Calculated properties

- isolated H⁰–Hf⁰ atom pair, lowest potential curve found, separated-atom asymptote set to zero: scalar-relativistic LDA (remark: not checked against measurements; lacks spin-orbit coupling, which matters here) interaction potential at an internuclear distance of 0.45 Å 170.9 eV, interaction potential at an internuclear distance of 0.5 Å 125.8 eV, interaction potential at an internuclear distance of 0.6 Å 70.64 eV, interaction potential at an internuclear distance of 0.7 Å 41.04 eV, interaction potential at an internuclear distance of 0.8 Å 24.33 eV, interaction potential at an internuclear distance of 0.9 Å 14.34 eV
- pristine α-Al2O3(0001), ordered monolayer of the carboxylic acid C13H23F3O2 (R-COOH → RCOO* + H*, R = 12,12,12-trifluorododecyl, H* on a surface anion), packing density 3.83 molecules/nm², 3 per supercell: r2SCAN+rVV10 on rev-vdW-DF2 geometries (remark: this kind of calculation missed its lab check; such changes were mostly too negative; includes a rearrangement of the surface; a surface atom has sunk, which raises the work function, and another form may be as low) work function change upon coating (vacuum level shift, no band bending) 1.75 eV
- gas-phase dissociative ionization e⁻ + RuEt(CO)2 → Ru(CO)2⁺ + C2H5 + 2 e⁻: CCSD(T)//ωB97X-D3(BJ) (remark: not checked against measurements) thermodynamic threshold (T = 0 K) 10.12 eV
- a vacancy of O at the 180° domain wall on (100) in polar orthorhombic (Pca21) Hf0.5Zr0.5O2, with the tetragonal pattern reversed and the polar layers in register, cations ordered in planes that alternate along c, charge 0, defect at (0.25, 0.25, 0.25) of the non-polar parent's cell, 4-fold O site, one defect per 51 Å² of wall, wall moving with oxygen crossing the cation plane: r2SCAN+rVV10 (remark: not checked against measurements) Eb (wall step through the defect, easier direction) 0.051 eV, harder-direction activation barrier for a domain-wall step across the defect 0.205 eV, Ea for domain-wall motion past the defect (overall, easy direction) 0.222 eV, overall DW propagation barrier across the defect site (harder direction) 0.235 eV, total barrier to moving the same area of domain wall with no defect present 0.112 eV
- Mo(PhEt)2 adsorbed on Mo(111), PhEt: ethylbenzene: detailed balance with unit sticking on r2SCAN+rVV10//rev-vdW-DF2 (remark: the same calculation in rev-vdW-DF2 missed its lab check on binding energies; some starts fell apart, so it may be short-lived) log10 k_des(200 °C) in s⁻¹ -8.4, log10 k_des(300 °C) in s⁻¹ -3.8, log10 k_des(400 °C) in s⁻¹ -0.7
- O vacancy in low-density a-InGaZnO4 (density 5.53 g/cm³), averaged across samples: HSE06 + transition-state theory with r2SCAN prefactors (remark: a learned potential made the glass; not checked against measurements) diffusion activation energy of the defect (charge state +2, 100–400 °C) 1.39 eV
- wurtzite aluminum nitride (P63mc, no. 186), complex of a hydrogen interstitial defect and a substitutional lithium impurity at the aluminum site (H_{i}–Li_{Al}), charge 0, Cs but nearly C3v symmetry, local vibrational mode: the only one, mainly a stretch of N-H: DFT-r2SCAN (remark: the neighbours' giving way would lower it by roughly 1%) single-mode anharmonic fundamental ν01 3416 1/cm, ν_anh(0→2) 6722 1/cm, anharmonic fundamental ν01 after H → D isotopic substitution 2509 1/cm, hydrogen-to-deuterium ratio of anharmonic vibrational wavenumbers 1.362, (ν_anh − ν_harm)/ν_harm -3.3 %
- ferroelectric orthorhombic zirconia, substitutional molybdenum impurity at the zirconium site (MoZr): DFT-HSE06 highest stable charge state 2 e
- gaseous Ir(PF3)⁺, triplet, cation of: (trifluorophosphine)iridium: ωB97X-D3(BJ) zero point energy (ZPE) 0.306 eV, lowest normal-mode frequency (harmonic) 188 1/cm, highest harmonic frequency ω_max 1021 1/cm
- copper (Fm-3m, no. 225), substitutional-interstitial F-O pair (F on the Cu site), 108-atom host supercell: PBEsol on rescaled r2SCAN geometries (remark: not checked against measurements; the interaction reaches far, so further shells and periodic images may matter; only an order of magnitude, with no vibrational entropy) base-10 logarithm of the mass-action constant for pair formation at 100 °C (dilute solution, concentrations per host atom) 9.4, base-10 logarithm of the mass-action constant for pair formation at 400 °C (dilute solution, concentrations per host atom) 4.9
- zinc-blende SiGe (F-43m), Hg on Si's site, an ordered alloy, net spin 3 μB at charge +1 and 2 μB at charge 0: r2SCAN + one-dimensional multiphonon theory with HSE06 coupling (remark: the spin is unsure; a lower electronic state was found; one charge would lose its carrier to a band; such values missed their lab check badly, and real capture can be far faster) direct nonradiative multiphonon hole capture cross section at T = 300 K, initial charge state 0 1.2e-17 cm²
- Si–O bond scission by F⁻(aq) in the Si(OH)3–OB(OH)2 cluster model of borosilicate glass, 3 additional explicit water molecules, 1 M etchant, associative mechanism: ωB97M-V/C-PCM//B3LYP-D4 (remark: this method missed its lab check; the change with temperature is unreliable) log10 of the pseudo-first-order Eyring rate constant per bond in s⁻¹ at 80 °C and 1 mol/L etchant 5.2
- reaction Ni(tmeda)Cl2* + Si* → Ni(tmeda)Cl* + SiCl* on Ni/Si-terminated NiSi(111), tmeda: tetramethylethylenediamine: harmonic transition-state theory on r2SCAN+rVV10//rev-vdW-DF2 (remark: the same calculation in rev-vdW-DF2 missed its lab check on barriers; the surface itself rearranges; a much lower path may exist; only an estimate, as no saddle converged; further bonds break past the saddle) log10 of the forward rate constant in site⁻¹ s⁻¹ at 200 °C and unit coverages -6.3, log10 of the forward rate constant in site⁻¹ s⁻¹ at 300 °C and unit coverages -2.9, log10 of the forward rate constant in site⁻¹ s⁻¹ at 400 °C and unit coverages -0.6, log₁₀(k_−1/s⁻¹), reverse step, per site with θ = 1 for each reacting adsorbate, T = 300 °C -15.4
- amorphous Si3N4 with 4.3×10¹⁴ cm⁻² NH2 and 4.3×10¹⁴ cm⁻² NH, H2 adsorbed on a full inhibitor layer of benzotriazole (bound by benzotriazole + NH2* → C6H4N3* + NH3; 3.4 per nm²), 1.16 nm² supercell, gas pressure 10 Pa: transition-state theory on r2SCAN+rVV10 (remark: this method missed its lab check on layers' densities and losses; one patch of a glass that a learned potential made; the slab has a lower form) base-10 logarithm of the equilibrium fractional coverage of the intact adsorbate at 250 °C, without reactions -7.3
- gas-phase dissociation RhMe(CO)⁺ → Rh(CO) + CH3⁺: ωB97M-V//ωB97X-D3(BJ) (remark: not checked against measurements; unsure, as CCSD(T) disagrees) dissociation energy at 0 K 4.20 eV
- gas-phase ion-pair formation e⁻ + GeMeI3 → GeMeI2⁺ + I⁻ + e⁻: PBE0-D3(BJ)//ωB97X-D3(BJ) (remark: not checked against measurements) thermodynamic threshold (T = 0 K) 6.85 eV
- zeta-niobium pentoxide, substitutional phosphorus impurity at the oxygen site (PO), Wyckoff position 4e, coordinated by 2 Nb at 1.93 Å on average: DFT-r2SCAN shortest P–Nb separation, defect charge -1 2.32 Å, displacement of P from the lattice site in charge state -1 0.66 Å
- isolated Rb⁰–La⁰ atom pair, lowest state identified, negative values mean the lanthanum end is negative: scalar-relativistic r2SCAN electric dipole moment at an internuclear distance of 0.35 Å -4.23 D, electric dipole moment at an internuclear distance of 0.4 Å -0.09 D, electric dipole moment at an internuclear distance of 0.45 Å -1.03 D, electric dipole moment at an internuclear distance of 0.5 Å -0.97 D, electric dipole moment at an internuclear distance of 0.6 Å -0.80 D, electric dipole moment at an internuclear distance of 0.7 Å 0.14 D
- Al_Ru substitution at the Σ3 (112)[1-10] STGB in CsCl-type RuAl, segregant areal density 4.59 nm^-2: DFT-r2SCAN (remark: the solute changed the boundary's structure) nearest-neighbor Al-Ru distance (shortest) 2.50 Å, d_min(Al-Al) 2.58 Å, extra boundary-normal displacement of the grains compared with the clean boundary (positive = expansion) 0.04 Å
- diamond-cubic germanium (Fd-3m, no. 227), substitutional boron impurity (BGe), q = -1, defect density 1×10²⁰ cm⁻³, without phonon-carrier scattering: r2SCAN + T-matrix and Boltzmann transport (remark: this method missed its lab check on dopants that give free carriers) κ_lat at 300 K with the defects modeled as pure mass disorder 51.7 W/(m K), lattice thermal conductivity κL at 300 K including only the force-constant perturbation of the defect 52.7 W/(m K)
- detachment of the C(CHCH3)CHCHCHCHCH ring from Ru(cyclo[C(CHCH3)CHCHCHCHCH])(CH2CHCHCH2)* on Ru(0001), with the ring and Ru(CH2CHCHCH2) both remaining adsorbed: r2SCAN+rVV10//rev-vdW-DF2 (remark: the same calculation in rev-vdW-DF2 missed its lab check; the saddle has no imaginary mode on a rigid slab; the barrier may be too low, as DFT didn't follow the whole path) forward activation barrier from the adsorbed reactant 0.44 eV
- Pd2As (P-62m), r2SCAN structure: r2SCAN with spin–orbit coupling + Boltzmann transport with a constant mean free path (remark: the same calculation in r2SCAN missed its lab check) ordinary RH at 295 K (H ∥ a, low-field limit, negative if electron-like) 0.287 ×10⁻¹⁰ m³/C, weak-field ordinary Hall constant at 295 K for a c-axis field (positive if hole-like) 0.429 ×10⁻¹⁰ m³/C, 295 K ordinary Hall coeff. (low field, avg. over directions, − for electrons, + for holes) 0.334 ×10⁻¹⁰ m³/C
- Br loss from TiBr2* to give TiBr* and Br* on the Si-terminated (210) facet of TiSi (axis convention b < c < a): harmonic transition-state theory on RPBE//rev-vdW-DF2 (remark: the saddle has no imaginary mode on a rigid slab) log10(kf/s⁻¹) at 200 °C 2.8, log10(kf/s⁻¹) at 300 °C 4.6, log10(kf/s⁻¹) at 400 °C 5.8, log₁₀(k_−1/s⁻¹), reverse step, per site with θ = 1 for each reacting adsorbate, T = 300 °C 12.5
- α-quartz SiO2(0001) with 9.7 geminal silanols per nm², following F-for-OH substitution at 6.3 per nm², reaction OH(surface) + 1/2 F2(g) → F(surface) + 1/2 O2(g) + 1/2 H2(g), 1.44 nm² supercell: HSE06//r2SCAN+rVV10 (remark: not checked against measurements) ΔEr averaged over coverage from 0 to this value -0.51 eV